Calculated properties

| formula | space group | system | method | remark | result |
|---|---|---|---|---|---|
| orthorhombic Mo₃Rh₅ | Amm2, no. 38 | - | r²SCAN | doubtful: the average over energy may be far from the value at the Fermi level itself, and can even change the other way | density of states within about 0.2 eV of the Fermi energy 0.794 states/eV per atom |
| PtIn | P63/mmc | - | PBEsol | - | density of states within about 0.2 eV of the Fermi energy 0.331 states/eV per atom; avg. Fermi velocity vF 8.744 10⁵ m/s; direction-averaged Drude plasma frequency 6.628 eV; basal-plane Drude plasma energy ħω_p 7.275 eV; c-axis Drude plasma frequency 5.092 eV; ρ × λ (directional average) 12.40 10⁻¹⁶ Ω m² |
| Ru3Ni2Al5 | P4/mmm | - | r²SCAN | - | density of states within about 0.2 eV of the Fermi energy 0.536 states/eV per atom |
| hexagonal AlC₂MgTi₄ | P6̄m2, no. 187 | on the lattice of MgV4AlC2 | SOGGA | - | density of states within about 0.2 eV of the Fermi energy 0.631 states/eV per atom |